Computed values

Crystal  Space group  Method  Result
Ta₅Ni₈  R3̄m  MACE-MPA-0 (machine-learned potential)  second-order elastic constant C44 49.19 GPa; Poisson's ratio from the Hill-averaged bulk and shear moduli 0.336; vL (polycrystal) 4.747 km/s; transverse sound velocity vt of the polycrystalline aggregate 2.360 km/s; ΘD (elastic) 330.0 K
CsYMnBr₆  P312  DFT-PBEsol  second-order elastic constant C44 5.07 GPa; largest local magnetic moment (spin contribution) 4.478 μB; Poisson's ratio from the Hill-averaged bulk and shear moduli 0.335; vL (polycrystal) 2.348 km/s; transverse sound velocity vt of the polycrystalline aggregate 1.169 km/s; ΘD (elastic) 116.0 K